compound & system & method & remark & isotropic hf interaction constant a of ⁶⁹Ga [MHz] & b(⁶⁹Ga) (axial hf term, A∥ = a + 2b) [MHz] \\
\hline
alpha-gallium nitride & (In$_{\mathrm{Ga}}$–V$_{\mathrm{Ga}}$) defect complex, charge 0, spin 3/2, about Cs symmetry, nucleus: Ga with 4 N at 1.92 to 1.95 Å, 5.2 Å from the atom with the most spin, mean of 2 alike & PBEsol on HSE06 geometries & the isotropic part lacks core polarization & -27.7 & 0.08 \\